{"formula": "wurtzite GaN", "sg": "P63mc", "case": "Sc on Ga's site next to interstitial F, net spin 0 μB at charge +1 and 1 μB at charge 0", "xc": "HISS", "remark": "the same atoms are lower as another defect; a lower electronic state was found; one charge is never the lowest (negative U); from an extrapolated curve; such values missed their lab check", "structural relaxation energy of the q = 0 state from the atomic positions of the q = +1 state [eV]": 4.33}
{"formula": "w-aluminum nitride", "case": "antimony substitutional on nitrogen (Sb_N), spin magnetic moments of 1 and 0 μB in charge states +5 and +4, respectively, metastable in charge state +4", "xc": "r2SCAN", "remark": "one charge is never the lowest (negative U); the spin is unsure; an unsure charge correction; such values missed their lab check", "structural relaxation energy of the q = +5 state from the atomic positions of the q = +4 state [eV]": 1.16, "structural relaxation energy of the q = +4 state from the atomic positions of the q = +5 state [eV]": 1.14}
{"formula": "HfZrO4", "sg": "Pc", "case": "Sc on Hf's site next to interstitial H, net spin 1 μB at charge -1 and 0 μB at charge -2", "xc": "HSE06", "remark": "one charge is never the lowest (negative U); such values missed their lab check", "structural relaxation energy of the q = -1 state from the atomic positions of the q = -2 state [eV]": 2.22}
{"formula": "β-silicon nitride", "case": "pair made of a titanium substitutional on silicon and the hydrogen interstitial (Ti_Si–H_i), spin magnetic moments of 1 and 0 μB in charge states 0 and -1, respectively, metastable in charge state 0", "xc": "r2SCAN", "remark": "a lower electronic state was found; such values missed their lab check", "structural relaxation energy of the q = -1 state from the atomic positions of the q = 0 state [eV]": 4.01}
{"formula": "C", "sg": "Fd-3m", "case": "Tc on C's site, net spin 1 μB at charge 0 and 0 μB at charge -1", "xc": "HSE06", "remark": "such values missed their lab check", "structural relaxation energy of the q = 0 state from the atomic positions of the q = -1 state [eV]": 0.03, "electron–phonon coupling strength (Huang–Rhys factor) in charge state 0, from the geometry of charge state -1": 0.34, "effective phonon energy ħΩ in charge state 0, along the 0/-1 configuration coordinate [meV]": 89, "structural relaxation energy of the q = -1 state from the atomic positions of the q = 0 state [eV]": 0.03, "electron–phonon coupling strength (Huang–Rhys factor) in charge state -1, from the geometry of charge state 0": 0.35, "effective phonon energy ħΩ in charge state -1, along the 0/-1 configuration coordinate [meV]": 91}
{"formula": "baddeleyite-type hafnium oxide", "case": "pair made of a niobium substitutional on hafnium and the hydrogen interstitial (Nb_Hf–H_i), spin magnetic moments of 1 and 2 μB in charge states -1 and -2, respectively, metastable in charge state -1", "xc": "HISS", "remark": "the pair isn't bound at some charges; such values missed their lab check", "structural relaxation energy of the q = -1 state from the atomic positions of the q = -2 state [eV]": 1.06, "electron–phonon coupling strength (Huang–Rhys factor) in charge state -1, from the geometry of charge state -2": 18, "effective phonon energy ħΩ in charge state -1, along the -1/-2 configuration coordinate [meV]": 53, "structural relaxation energy of the q = -2 state from the atomic positions of the q = -1 state [eV]": 1.06, "electron–phonon coupling strength (Huang–Rhys factor) in charge state -2, from the geometry of charge state -1": 19, "effective phonon energy ħΩ in charge state -2, along the -1/-2 configuration coordinate [meV]": 50}
{"formula": "4H-silicon carbide", "case": "pair made of a phosphorus substitutional on carbon and a native carbon interstitial (P_C–C_i), C k-site, spin moment 0 μB at q = +3, 1 μB at q = +2, not the ground-state structure at q = +3 but a metastable one", "xc": "HISS", "remark": "it has rearranged away from the named sites; the pair isn't bound at some charges; such values missed their lab check", "structural relaxation energy of the q = +3 state from the atomic positions of the q = +2 state [eV]": 0.93, "structural relaxation energy of the q = +2 state from the atomic positions of the q = +3 state [eV]": 0.87}
{"formula": "diamond cubic silicon", "case": "pair made of boron at a substitutional site and a native silicon interstitial (B_Si–Si_i), net magnetization 0 μB (q = +1), 1 μB (q = 0)", "xc": "HSE06", "remark": "one charge is never the lowest (negative U); such values missed their lab check", "structural relaxation energy of the q = +1 state from the atomic positions of the q = 0 state [eV]": 0.72, "electron–phonon coupling strength (Huang–Rhys factor) in charge state +1, from the geometry of charge state 0": 25, "effective phonon energy ħΩ in charge state +1, along the +1/0 configuration coordinate [meV]": 29, "effective phonon energy ħΩ in charge state 0, along the +1/0 configuration coordinate [meV]": 21, "emission FWHM at 0 K for hole capture in charge state 0 [eV]": 0.16}
{"formula": "ZB gallium arsenide", "case": "pair made of an oxygen substitutional on arsenic and the hydrogen interstitial (O_As–H_i), spin magnetic moments of 1 and 0 μB in charge states +1 and 0, respectively, metastable in charge state 0", "xc": "HISS", "remark": "one charge is never the lowest (negative U); it has rearranged away from the named sites; such values missed their lab check", "structural relaxation energy of the q = 0 state from the atomic positions of the q = +1 state [eV]": 0.59}
{"formula": "diamond-cubic germanium", "case": "pair made of carbon at a substitutional site and nitrogen at a substitutional site (C_Ge–N_Ge), spin magnetic moments of 0 and 1 μB in charge states -1 and -2, respectively, metastable in charge state -1", "xc": "DD-r2SCAN", "remark": "it has rearranged away from the named sites; one charge is never the lowest (negative U); depends on the cell's size; such values missed their lab check", "structural relaxation energy of the q = -1 state from the atomic positions of the q = -2 state [eV]": 0.04, "electron–phonon coupling strength (Huang–Rhys factor) in charge state -1, from the geometry of charge state -2": 4.8, "effective phonon energy ħΩ in charge state -1, along the -1/-2 configuration coordinate [meV]": 9, "structural relaxation energy of the q = -2 state from the atomic positions of the q = -1 state [eV]": 0.07, "electron–phonon coupling strength (Huang–Rhys factor) in charge state -2, from the geometry of charge state -1": 6.2, "effective phonon energy ħΩ in charge state -2, along the -1/-2 configuration coordinate [meV]": 11}
{"formula": "monoclinic ZrO2", "sg": "P21/c", "case": "Mn on Zr's site, net spin 3 μB at charge 0 and 4 μB at charge -1", "xc": "DD-r2SCAN", "remark": "such values missed their lab check", "structural relaxation energy of the q = 0 state from the atomic positions of the q = -1 state [eV]": 1.25, "electron–phonon coupling strength (Huang–Rhys factor) in charge state 0, from the geometry of charge state -1": 26, "effective phonon energy ħΩ in charge state 0, along the 0/-1 configuration coordinate [meV]": 43, "structural relaxation energy of the q = -1 state from the atomic positions of the q = 0 state [eV]": 1.42, "electron–phonon coupling strength (Huang–Rhys factor) in charge state -1, from the geometry of charge state 0": 31, "effective phonon energy ħΩ in charge state -1, along the 0/-1 configuration coordinate [meV]": 41}
{"formula": "corundum (alumina)", "case": "pair made of a gallium substitutional on aluminum and the hydrogen interstitial (Ga_Al–H_i), spin magnetic moments of 1 and 0 μB in charge states -2 and -3, respectively, metastable in charge state -2", "xc": "DD-r2SCAN", "remark": "it has rearranged away from the named sites; the pair isn't bound at some charges; such values missed their lab check", "structural relaxation energy of the q = -2 state from the atomic positions of the q = -3 state [eV]": 1.95, "electron–phonon coupling strength (Huang–Rhys factor) in charge state -2, from the geometry of charge state -3": 32, "effective phonon energy ħΩ in charge state -2, along the -2/-3 configuration coordinate [meV]": 54, "structural relaxation energy of the q = -3 state from the atomic positions of the q = -2 state [eV]": 1.92, "electron–phonon coupling strength (Huang–Rhys factor) in charge state -3, from the geometry of charge state -2": 29, "effective phonon energy ħΩ in charge state -3, along the -2/-3 configuration coordinate [meV]": 61}